RPBE at r²SCAN's lattice gives a carbon–aluminum defect pair (C_i–Al_Si) in 4H-SiC (polytype 4H, total charge Q = 0, local symmetry Cs) a C–C bond length at the defect of 1.299 Å.